Simulation summary

titanium(IV) sulfide, isolated sheet, bilayer, 180° twist, S on top of S; PBE+D3(BJ); near-Fermi-level density of states (DOS, window half-width ≈ 0.2 eV) 0.142 states/eV per atom; binding energy per unit area between the two layers 0.343 J m⁻²
niobium disulphide, isolated sheet, parallel-stacked bilayer with S directly above non-interfacial S; DFT-LDA; near-Fermi-level density of states (DOS, window half-width ≈ 0.2 eV) 0.578 states/eV per atom
TaSe2, sheet, two layers, turned 180°, Se over Ta; SCAN; near-Fermi-level density of states (DOS, window half-width ≈ 0.2 eV) 0.774 states/eV per atom
HfSTe, isolated sheet, bilayer, 180° twist, Te on top of Hf; DFT (PBE); near-Fermi-level density of states (DOS, window half-width ≈ 0.2 eV) 0.165 states/eV per atom
tantalum(IV) sulfide, isolated sheet, parallel bilayer, S-on-Ta stacking; PBE+D3(BJ); near-Fermi-level density of states (DOS, window half-width ≈ 0.2 eV) 0.734 states/eV per atom; binding energy per unit area between the two layers 0.521 J m⁻²
Pt₂STe, isolated sheet, bilayer, 180° twist, S on top of Pt; DFT-LDA; near-Fermi-level density of states (DOS, window half-width ≈ 0.2 eV) 0.546 states/eV per atom
gallium antimonide, isolated sheet; rev-vdW-DF2; near-Fermi-level density of states (DOS, window half-width ≈ 0.2 eV) 0.430 states/eV per atom
vanadium disulfide, isolated sheet, bilayer, 180° twist, S above a hollow site; DFT (PBEsol); near-Fermi-level density of states (DOS, window half-width ≈ 0.2 eV) 0.491 states/eV per atom; spin polarisation of the electronic states near the Fermi level -19.33 %; max. atomic spin moment ms 0.901 μB